Calculated properties

Q: What does r2SCAN give for K2TiF6 (01-11) [P-3m1] (terminated by 2 F over F)?
A: The outward relaxation of surface F atoms relative to the slab center is -0.02 angstrom.